[r2SCAN+rVV10] methylated amorphous SiO₂ as a model for SiOCH, with 2.8 Si–CH₃ nm⁻² and 1.4 OH nm⁻², phenylphosphonic acid adsorbed, simulation cell cross-section 1.45 nm² (remark: one patch of a glass that a learned potential made; the slab may have a lower form): closest approach of the molecule's O to any surface H atom = 1.72 angstrom, closest approach of the molecule's H to any surface O atom = 1.80 angstrom, net Bader charge of the adsorbed molecule = -0.01 e